Simulation summary

DFT-PBE predicts that cubic intermetallic Ti₃W [Fm3̄m] (remark: doubtful: it includes the strain energy of another functional's geometry) has a ΔE_mix vs. Im3̄m W and Im3̄m Ti of -23.86 meV/atom.